The band of the O-H stretch of OH bonded to Si (one mode per cell) at the reacting site before the step O-H* + O-Hf(OH)3* → (O)2Hf(OH)2* + H2O (earlier: HfCl4 binds at O-H and loses Cl as HCl, then H2O replaces the grafted group's Cl with OH, releasing HCl (three times)) on amorphous SiO₂ surface carrying 4.1 × 10¹⁴ OH/cm² (1.5 nm² cell) was studied in rev-vdW-DF2 (remark: one small patch, and a learned potential made the glass), where its mean length of the stretching bonds equals 0.971 Å.